Calculated properties

| Crystal | Space group | Theory | Remark | Result |
|---|---|---|---|---|
| Y<sub>2</sub>Ge | I2<sub>1</sub>2<sub>1</sub>2<sub>1</sub> | DFT (r2SCAN) | - | mass per unit volume 5.29 g/cc; E<sub>hull</sub> (compound itself excluded from the hull) 33 meV atom⁻¹; energy of cohesion 4.83 eV/atom; DOS at the Fermi level 0.52 per eV per atom |
| SrMg<sub>2</sub>Sb<sub>2</sub> | P-3m1 | hybrid DFT (HSE06) | - | theoretical VBM–CBM gap 1.51 eV |
| Zr3V5Bi | Ama2 | DFT (r2SCAN) | - | mass per unit volume 7.39 g/cc; E<sub>hull</sub> (compound itself excluded from the hull) 93 meV atom⁻¹; energy of cohesion 4.80 eV/atom; DOS at the Fermi level 0.91 per eV per atom |
| Li<sub>2</sub>Sc<sub>3</sub>AsS<sub>4</sub> | R-3m | derived from the RPA on formation and cohesion (on r²SCAN's orbitals) | - | negative of the RPA specific enthalpy of formation 5.211 kJ/g |
| Ca<sub>2</sub>Mg<sub>3</sub>CdNiS<sub>7</sub> | Pc | DFT (r2SCAN) | - | mean atomic volume 22.8 A^3/atom |
| Al<sub>2</sub>RuVO<sub>6</sub> | R32 | r²SCAN+U | the magnetic order is undecided | magnetic moment per atom 0.10 Bohr magnetons per atom |
| Ni<sub>2</sub>CrS<sub>4</sub> | Imma | DFT (r2SCAN) | - | E<sub>f</sub> -0.67 eV/atom |
| CuIn3O6 | Ia-3 | hybrid DFT (HSE06) | - | theoretical VBM–CBM gap 2.22 eV |